Simulation summary

1. FeOCl [Pmmn], double counting: following, kelvin: 600: PBEsol+DMFT at 600 K, paramagnetic E$_{g}$ (DMFT, paramagnetic) 4.1 eV, maximum persistent local moment μ$_{loc}$ (one Cartesian component, paramagnetic DMFT) 4.7 Bohr magnetons, largest instantaneous local magnetic moment along one axis from DMFT 4.74 Bohr magnetons; vs measured: FeOCl (Pmmn): band gap = 1.9 eV
2. Ba$_{2}$MnSbO$_{6}$ [I4/mmm], double counting: following, kelvin: 600: PBEsol+DMFT at 600 K, paramagnetic E$_{g}$ (DMFT, paramagnetic) 1.3 eV, maximum persistent local moment μ$_{loc}$ (one Cartesian component, paramagnetic DMFT) 3.9 Bohr magnetons, largest instantaneous local magnetic moment along one axis from DMFT 3.99 Bohr magnetons